With B2GP-PLYP-D3(BJ)//ωB97X-D3(BJ), we obtain for the gas-phase dissociation SnCl2(NMe2) → SnCl(NMe2) + Cl (remark: not checked against measurements) a bond dissociation energy at 0 K of 2.09 eV.
Calculations on Al(C2H5)(acac)* → Al(C2H5)* + acac* on IrAl(110) (Al/Ir termination) (acac: acetylacetonate) with harmonic transition-state theory on RPBE//rev-vdW-DF2 (remark: the saddle has no imaginary mode on a rigid slab; the surface itself rearranges; a much lower path may exist) yield a log10 of the forward rate constant in s⁻¹ (200 °C) of -0.2, a log10 of the forward rate constant in s⁻¹ (300 °C) of 2.2, a log10 of the forward rate constant in s⁻¹ (400 °C) of 3.8 and a log10 of the backward rate constant in s⁻¹ (300 °C, per site at unit coverages) of 5.6.
With TASK on r2SCAN geometries, we obtain for 3C-SiC (F-43m) containing 1.8×10²¹ cm⁻³ of substitutional Ga_Si (3.7% of the Si sublattice) (neutral dopants in a periodic supercell, undoped r2SCAN lattice parameters, without SOC) (remark: the same calculation in HSE06 missed its lab check) a calculated change in the band gap on doping (between the host-like band edges) of -0.081 eV.
Calculations on gaseous BBr (name: boron monobromide) with ωB97M-V//ωB97X-D3(BJ) yield a change in the cation's energy on relaxing from the neutral's geometry of -0.26 eV.